the study of doping limits (r2SCAN, against HSE06's band edges) gives Na5Au3Hf4O12 [C2/m] a p-type pinning energy relative to the VBM of -1.05 eV and an n-type doping limit below the conduction band minimum of 2.73 eV. the study of doping limits (r2SCAN, against HSE06's band edges) gives KGaP2 [P212121] a p-type pinning energy relative to the VBM of 0.02 eV, an n-type doping limit below the conduction band minimum of 0.39 eV and a lower of the two doping limits, each measured into the gap from its band edge of 0.02 eV. the study of doping limits (r2SCAN, against HSE06's band edges) predicts that ZnIn2SnN4 [Pmn21] has a p-type pinning energy relative to the VBM of 1.36 eV and an n-type doping limit below the conduction band minimum of -1.03 eV. the study of doping limits (r2SCAN, against HSE06's band edges) gives AgCuCdGeS4 [I-4] a p-type pinning energy relative to the VBM of 0.49 eV, an n-type doping limit below the conduction band minimum of 0.51 eV and a lower of the two doping limits, each measured into the gap from its band edge of 0.49 eV. the study of doping limits (r2SCAN, against HSE06's band edges) gives Ga2Ti2Sn2O9 [Pbam] a p-type pinning energy relative to the VBM of 1.25 eV, an n-type doping limit below the conduction band minimum of 0.77 eV and a lower of the two doping limits, each measured into the gap from its band edge of 0.77 eV. the study of doping limits (r2SCAN+rVV10, against HSE06's band edges) gives La2Se2S [Pnma] a p-type pinning energy relative to the VBM of -0.12 eV and an n-type doping limit below the conduction band minimum of -1.48 eV. the study of doping limits (r2SCAN, against HSE06's band edges) gives Li3AgZn2Ge2O8 [P-4] a p-type pinning energy relative to the VBM of 1.07 eV, an n-type doping limit below the conduction band minimum of 1.23 eV and a lower of the two doping limits, each measured into the gap from its band edge of 1.07 eV. the study of doping limits (r2SCAN, against HSE06's band edges) gives GeSi8 [F-43m] a p-type pinning energy relative to the VBM of -1.36 eV and an n-type doping limit below the conduction band minimum of -0.99 eV.